Calculated properties

H_i near the SiO2/Al0.25Ga0.75N interface, both polar faces of Al0.25Ga0.75N, 3.4 Å into the Al0.25Ga0.75N from interface 1, the metal face, (0001), of Al0.25Ga0.75N against SiO2, bonded to 1 N at charge +1, bonded to 2 Al + 1 Ga at charge -1 by HSE06 hybrid DFT (remark: one site in one model; a metastable level; the H stays a proton, with its electrons on the stack's own atoms; its depth differs with its charge; this method missed its lab check) -> ε(0/-1) − E_VBM, a-SiO2 3.02 eV, conduction band minimum of amorphous SiO2 minus the (0/-1) charge transition level 4.45 eV